Calculated properties

Task: estimate the r2SCAN result for cubic Ba₂IrO₆ (Fm3̄m).
Answer: log moment slope with log volume 1.39 and hydrostatic bulk modulus 63.8 GPa

Task: estimate the r2SCAN result for tetragonal Pd₆ScTa (P4/mmm).
Answer: mean Bader charge (Sc) 1.67 e, mean Bader charge (Ta) 1.60 e and mean Bader charge (Pd) -0.54 e

Task: estimate the r2SCAN+rVV10 result for Sc2PBr2 (P-3m1).
Answer: volume 23 Å³ per atom

Task: estimate the r2SCAN result for tetragonal Al₃LaZn (I4mm) (remark: metallic, and in good metals electrons carry most of the heat).
Answer: bulk over shear modulus 1.48, longitudinal sound speed 5.61 km/s, transverse sound speed 3.34 km/s, mean sound speed 3.70 km/s, Debye temperature 404 K and minimum lattice thermal conductivity 0.92 W/(m K)

Q: What does r2SCAN give for tetragonal InScZr₆ (P4/mmm)?
A: The reflectance (450 nm) is 52 %, the reflectance (550 nm) is 58 %, the reflectance (633 nm) is 62 % and the reflectance (650 nm) is 63 %.

Task: estimate the r2SCAN result for Ti8Bi2Te (C2/m).
Answer: mean Bader charge (Ti) 0.51 e, mean Bader charge (Bi) -1.34 e and mean Bader charge (Te) -1.40 e

Task: estimate the r2SCAN result for Sc2HfZrN4 (P2/m).
Answer: interband ε2 (3 eV) 1.9 and interband ε2 (5 eV) 5.1

Q: What does r2SCAN give for monoclinic BiFeSc₄ (C2/c)?
A: The mean Bader basin volume (Sc) is 15.9 Å³, the mean Bader basin volume (Fe) is 28.8 Å³ and the mean Bader basin volume (Bi) is 44.1 Å³.

Q: What does r2SCAN+U+rVV10 shifted to the HSE06 gap give for Tl2ZnMnBr6 (I4)?
A: The refractive index at long wavelengths is 2.13, the electronic permittivity is 4.52, the refractive index at 589 nm is 2.21, the birefringence at long wavelengths is 0.030, the birefringence at 589 nm is 0.040 and the Abbe number is 19.

Task: estimate the r2SCAN+rVV10 result for C15H16N2S (P-1).
Answer: mean electron effective mass 1.70 electron masses

Task: estimate the r2SCAN+rVV10 shifted to the HSE06 gap result for RbNpCl4 (C2/c).
Answer: refractive index at long wavelengths 1.92, electronic permittivity 3.69, birefringence at long wavelengths 0.498, birefringence at 589 nm 1.178, onset of direct absorption at 1 per μm 1.53 eV and calculated onset above band gap 0.00 eV

Q: What does r2SCAN give for tetragonal AgBa₂Ga₃Ge₄ (P4̄m2)?
A: The plasma frequency is 4.42 eV, the rms Fermi velocity is 7.01 ×10⁵ m/s, the resistivity times mean free path is 21.4 ×10⁻¹⁶ Ω m², the lowest plasma frequency is 1.42 eV, the highest plasma frequency is 5.32 eV and the resistivity times mean free path along best axis is 15.2 ×10⁻¹⁶ Ω m².

Task: estimate the r2SCAN+U result for Sr4Fe4O11 (Cmmm).
Answer: hole mass (along a) 0.63 m_e, hole mass (along c) 0.96 m_e and hole mass (along b) 1.2 m_e

Q: What does r2SCAN+U+rVV10 give for monoclinic Br₄InMnNa (P2₁/m)?
A: The Curie Weiss temperature is -7.1 K.

Q: What does r2SCAN+rVV10 give for Na2LiInBr4 (Cmcm)?
A: The electron mass (along a) is 0.77 m_e, the electron mass (along c) is 1.1 m_e and the electron mass (along b) is 3.1 m_e.

Q: What does HSE06 give for monoclinic Br₂Ca₃Cl₆Mg (C2/m)?
A: The calculated band gap is 5.9 eV.